Calculated properties

Q: What does HSE06 on r²SCAN geometries give for an O atom (bonded to 3 In and 1 Zn at 2.08 to 2.33 Å) in InGaZnO4 in the amorphous phase (pristine, quenched model 3) (remark: such values missed their lab check; a learned potential made the glass)?
A: The oxygen-17 quadrupolar coupling C_Q is 3.64 MHz.